With HSE06 on r²SCAN+rVV10 geometries, we obtain for a T-phase (P42/nmc) Hf<sub>0.5</sub>Zr<sub>0.5</sub>O<sub>2</sub> (100) film with 8 layers of metal ions and vacuum on both sides (Miller indices referred to a 3.6 × 3.6 × 5.2 Å cell, alternating Hf and Zr planes, 3 O replaced by NH per 37 Å² cell on each surface) (remark: this method missed its lab check; it may have no barrier to the lower form; sensitive to the arrangement of H; only metastable; the k-mesh can miss a band edge) an E<sub>vac</sub> − E<sub>VBM</sub>(bulk) averaged over both surfaces of 6.07 eV. Calculations on one impact of a neutral 4 eV Xe atom on bare Pt(111) (incident at 45° from the normal, on a line that passes 1.69 Å from Pt at the top and 0.41 Å from Pt at the top, slab at 0 K, depths below the host's highest atom, negative above it) with r²SCAN molecular dynamics (remark: one trajectory, not a mean) yield a projectile kinetic energy at 1.3 fs of 4.06 eV, a projectile kinetic energy at 27.2 fs of 4.10 eV, a projectile kinetic energy at 53.7 fs of 4.11 eV, a projectile kinetic energy at 80.2 fs of 4.03 eV, a projectile kinetic energy at 107.3 fs of 3.53 eV and a projectile kinetic energy at 131 fs of 2.35 eV.